Calculated properties

compound & space group & case & functional & remark & result & measured \\
\hline
CsAuC2 & P42/mmc & - & TM & - & average electron effective mass 0.34 mₑ & - \\
BiAlF$_6$ & R$\bar{3}$, #148 & - & DD-r2SCANH & - & strong-absorption onset (α = 10 μm⁻¹) 9.591 eV; optical reflectivity at a wavelength of 589 nm 3.652 %; 589 nm refractive index 1.472; extinction coefficient k at 589 nm 0.000; 193 nm refractive index 1.577; extinction coefficient k at 193 nm 0.000 & - \\
BaSrFe$_2$O$_6$ & P4/mmm, #123 & shear strain of +4.5% between the [001] and [100] directions & vdW-DF & - & magnetization M 0.72 μ_B/atom & - \\
MnFe$_5$Ga$_4$ & P4/mmm, #123 & - & HISS & doubtful: it relaxed to a cell whose proportions differ from the given one's by over 8% & density of states N(E) averaged over approximately E$_F$ ± 0.2 eV 0.198 states/eV per atom; spin polarization ratio near the Fermi energy 12.01 %; maximum spin magnetic moment on a single atom 4.193 Bohr magnetons & - \\
C$_{26}$H$_{20}$N$_2$O$_4$S$_4$ & C2/c, #15 & - & DD-PBE0 & - & computed band gap 2.37 eV & - \\
LiMnIrO$_6$ & P$\bar{3}$1m, #162 & - & vdW-DF2 & doubtful: it includes the strain energy of another functional's geometry & formation enthalpy -1.46 eV per atom & - \\
Ni$_2$CuIn$_5$ & Imm2, #44 & at p = 4 GPa & PET-OMAD-S (machine-learned potential) & - & volume per atom 18.3 Å³ per atom & - \\
UAu$_2$Sn & R$\bar{3}$m, #166 & - & DFT-LDA & - & magnetization M 0.00 μ_B/atom & - \\
Hf$_6$MoSi & Pm$\bar{3}$, #200 & - & PET-OMAD-S (machine-learned potential) & - & v$_L$ (polycrystal) 3.542 km s⁻¹; transverse elastic wave velocity in the polycrystal 1.597 km s⁻¹; θ$_D$ from the mean sound velocity 199.5 K & - \\
TaPt$_6$Pb & Amm2, #38 & - & r²SCAN & - & density 19.61 g/cm^3; mean nearest-neighbour distance 2.748 Å; cell parameter a 8.000 Å; lattice parameter b 5.703 Å; unit cell dimension c 17.35 Å & - \\
calcite-type gallium borate & - & lattice fixed to that of IrBO$_3$ & GGA-PBEsol & - & computed band gap 3.45 eV & - \\
Hg$_5$ZnSe$_5$Te & P3, #143 & - & Stillinger-Weber (force field) & without LO-TO splitting & ω$_{max}$(Γ) 292 cm^-1 & - \\
C$_6$H$_6$S$_6$ & P2$_1$/c, #14 & at p = 1.5 GPa & TASK & - & average electron effective mass 1.51 mₑ & - \\
rutile-type ZrO2 & P42/mnm & - & GW (G0W0 from PBEsol) & - & computed band gap 5.26 eV & ZrO2 (phase not stated): band gap = 5.8 eV \\
HfTiGe & P$\bar{6}$2m, #189 & - & PET-MAD-S 1.6 (machine-learned potential) & - & c$_{44}$ 87.34 GPa; ν$_H$ 0.261; v$_L$ (polycrystal) 4.747 km s⁻¹; transverse elastic wave velocity in the polycrystal 2.700 km s⁻¹; θ$_D$ from the mean sound velocity 342.8 K & - \\
InGaAlN3 & Pmm2 & Pmm2 order with 20% unlike pairs & GGA-PBEsol & - & energy measured from that of the Pmm2 ordering with an unlike-pair fraction of 60% 4.471 meV atom⁻¹ & - \\
Ti$_3$TaRu$_3$Co & P4mm, #99 & - & GGA-PBEsol & - & bulk modulus 224 GPa & - \\
Sr$_2$Pb$_4$O$_4$BrCl$_3$ & P1, #1 & (001)-plane biaxial strain: -1% & rev-vdW-DF2 & - & average electron effective mass 0.55 mₑ & - \\
IrRu$_5$ & Cmmm, #65 & at p = 12 GPa & r²SCAN & - & density of states N(E) averaged over approximately E$_F$ ± 0.2 eV 0.917 states/eV per atom & - \\
Pb$_3$ZnS$_4$ & P$\bar{4}$3m, #215 & - & MACE-MPA-0 (machine-learned potential) & - & volume per atom 31.5 Å³ per atom & - \\
NiPt$_2$Al$_4$ & C2/m, #12 & - & SevenNet-0 (machine-learned potential) & - & bulk modulus 121 GPa & - \\
PbB$_2$S$_4$ & I422, #97 & lattice fixed to that of PbB$_2$Se$_4$ & GGA-PBEsol & - & directionally averaged hole effective mass (harmonic mean) 0.529 mₑ; c$_{11}$ 38.15 GPa; c$_{12}$ 19.10 GPa; c$_{13}$ 0.60 GPa; c$_{33}$ 151.4 GPa & - \\
Nb6Pt7 & R-3m & - & HISS & - & density of states N(E) averaged over approximately E$_F$ ± 0.4 eV 0.638 states/eV per atom & - \\
Eu$_2$STe & P4/mmm, #123 & under uniaxial strain of +1% in the [100] direction & HSE & - & magnetization M 3.49 μ_B/atom & - \\